Computed values

alpha-cristobalite SiO$_{2}$ (101) surface, single silanol coverage 4.9 /nm², reaction O-Mn(C5H5)* + NH3 → O-Mn(NH2)* + CpH (co-reactant's ligand exchange; following O-H* + MnCp2 → O-Mn(C5H5)* + CpH; the grafted Mn is bonded to one O and one OH of the surface), in-plane supercell area 1.63 nm²; transition-state theory on ωB97M-V//r2SCAN+rVV10 (remark: r2SCAN+rVV10 missed its lab check on barriers; the products lie above the transition state; the reference surface isn't in its lowest form); log10 of the rate of crossing the barrier in s⁻¹ (from the gas at 1 Torr, per free site, 200 °C): -3.4; log10 of the rate of crossing the barrier in s⁻¹ (from the gas at 1 Torr, per free site, 300 °C): -2.4; log10 of the rate of crossing the barrier in s⁻¹ (from the gas at 1 Torr, per free site, 400 °C): -1.7; log10 of the rate constant of crossing the barrier in s⁻¹ (from the adsorbed state, 100 °C): -7.4; log10 of the rate constant of crossing the barrier in s⁻¹ (from the adsorbed state, 200 °C): -3.3; log10 of the rate constant of crossing the barrier in s⁻¹ (from the adsorbed state, 300 °C): -0.6
Ge(100)-(2×1) slab, one SH plus one H per dimer, every SH on the same row side, etch step (*Ge)2(*GeH)Ge(SH) + HBr(g) → (*Ge)2GeBr(SH) + *GeH2 (HBr breaking the Ge-Ge dimer bond), site Ge starting with bonds to S at 2.26 Å and to Ge at 2.45, 2.46, 2.50 Å, 1.28 nm² cell; transition-state theory on ωB97M-V//r2SCAN+rVV10 (remark: r2SCAN+rVV10 missed its lab check on barriers; a lower path may exist); log10 of the rate of crossing the barrier in s⁻¹ (from the gas at 1 Torr, per free site, 25 °C): -16.8; log10 of the rate of crossing the barrier in s⁻¹ (from the gas at 1 Torr, per free site, 250 °C): -8.4; log10 of the rate of crossing the barrier in s⁻¹ (from the gas at 1 Torr, per free site, 600 °C): -3.8; log10 of the rate constant of crossing the barrier in s⁻¹ (from the adsorbed state, 25 °C): -10.4; log10 of the rate constant of crossing the barrier in s⁻¹ (from the adsorbed state, 250 °C): -0.4
β-Si$_{3}$N$_{4}$(0001) with respective NH$_{2}$ and NH surface densities of 6.0 and 6.0 nm⁻², reaction N-SiI3* + NH3 → N-SiI2(NH2)* + HI (co-reactant's ligand exchange; following N-H* + SiI4 → N-SiI3* + HI; the grafted Si is bonded to one NH of the surface), A$_{cell}$ = 1.50 nm²; transition-state theory on HSE06-D3(BJ)//r2SCAN+rVV10 with a CCSD(T) cluster correction (remark: r2SCAN+rVV10 missed its lab check on barriers); log10 of the rate of crossing the barrier in s⁻¹ (from the gas at 1 Torr, per free site, 100 °C): -2.9; log10 of the rate of crossing the barrier in s⁻¹ (from the gas at 1 Torr, per free site, 200 °C): -2.0; log10 of the rate of crossing the barrier in s⁻¹ (from the gas at 1 Torr, per free site, 300 °C): -1.4; log10 of the rate of crossing the barrier in s⁻¹ (from the gas at 1 Torr, per free site, 400 °C): -1.0; log10 of the rate constant of crossing the barrier in s⁻¹ (from the adsorbed state, 100 °C): 5.4; log10 of the rate constant of crossing the barrier in s⁻¹ (from the adsorbed state, 200 °C): 7.0
hydrogen-terminated silicon (110) with one Si-H bond per top-layer atom, etch step (*Si)(*SiH)2Si(NH2) + HCl(g) → (*Si)(*SiH)SiCl(NH2) + *SiH2 (HCl breaking the Si-Si chain bond), A$_{cell}$ = 1.25 nm²; transition-state theory on RPBE//r2SCAN+rVV10 (remark: r2SCAN+rVV10 missed its lab check on barriers); log10 of the rate of crossing the barrier in s⁻¹ (from the gas at 1 Torr, per free site, 25 °C): -25.9; log10 of the rate of crossing the barrier in s⁻¹ (from the gas at 1 Torr, per free site, 250 °C): -13.6; log10 of the rate of crossing the barrier in s⁻¹ (from the gas at 1 Torr, per free site, 600 °C): -7.0; log10 of the rate constant of crossing the barrier in s⁻¹ (from the adsorbed state, 25 °C): -17.7